Simulation summary

Within r2SCAN, lanthanum orthoarsenate (I4₁/a, tetragonal) is found to have a calculated smallest valence-to-conduction band gap at the same k-point of 4.946 eV.
Al5C3N (P63mc) (+1% uniaxial strain along [11-20], other dimensions held) was studied in HISS, where its calculated smallest valence-to-conduction band gap at the same k-point equals 2.904 eV.
Within HSE06, PbSi4O9 (C2) is found to have a calculated smallest valence-to-conduction band gap at the same k-point of 4.958 eV.
Within mBJ, HgSeSnTe (Cm, monoclinic) is found to have a calculated smallest valence-to-conduction band gap at the same k-point of 1.210 eV.